First-principles data

polar orthorhombic (Pca21) ZrO2 with Ba on 3.12% of the cation sites and Ta on 6.25% of the cation sites (stress-free, one quasi-random Zr29Ta2BaO64 cell, uniform polarization reversal through the tetragonal structure) was studied in r²SCAN (remark: the same calculation in r2SCAN+rVV10 missed its lab check; real films switch at far lower fields), where its intrinsic coercive field from the path's steepest slope (forward) equals 12.3 MV/cm and its intrinsic coercive field from the path's steepest slope (backward) equals 6.8 MV/cm. Within LDA, polar orthorhombic Hf₀.₅Zr₀.₅O₂ with Ce substituting for 12.5% of the cations ((001) thin film, in-plane biaxial strain -2%, one Hf₁₄Zr₁₄Ce₄O₆₄ quasirandom supercell, homogeneous ferroelectric switching along the polar/spacer layer-exchange path) (remark: the same calculation in r2SCAN+rVV10 missed its lab check; real films switch at far lower fields) is found to have an intrinsic coercive field from the path's steepest slope (forward) of 8.4 MV/cm and an intrinsic coercive field from the path's steepest slope (backward) of 6.5 MV/cm. Within PBEsol, o-ZrO₂ (Pca2₁, polar) with 3.12% of O sites vacant and uncompensated (film normal (111), -2% biaxial strain, Zr₃₂O₆₂ supercell, collective polarization reversal through the tetragonal phase) (remark: the same calculation in r2SCAN+rVV10 missed its lab check; real films switch at far lower fields) is found to have an intrinsic coercive field from the path's steepest slope (forward) of 9.0 MV/cm and an intrinsic coercive field from the path's steepest slope (backward) of 10.6 MV/cm. polar orthorhombic (Pca21) Hf0.5Zr0.5O2 with Y on 6.25% of the cation sites and Ta on 6.25% of the cation sites ((001) film at 0% biaxial strain, one quasi-random Hf14Zr14Y2Ta2O64 cell, uniform polarization reversal through the tetragonal structure) was studied in r²SCAN (remark: the same calculation in r2SCAN+rVV10 missed its lab check; real films switch at far lower fields), where its intrinsic coercive field from the path's steepest slope (forward) equals 14.5 MV/cm and its intrinsic coercive field from the path's steepest slope (backward) equals 11.1 MV/cm.